formula  case  functional  remark  energy (enthalpy) relative to AbBcBbA BcCaCcB stacking [meV per unit cell]  interlayer distance between facing atomic planes [Å]
two parallel MoSi<sub>2</sub>N<sub>4</sub> layers in the registry midway between AbBcBbA BcCaCcB and AbBcBbA CaAbAaC  under a vertical pressure of 1 GPa, sites lettered from the bottom, anions in capitals  optB86b-vdW  not checked against measurements  15.17  2.971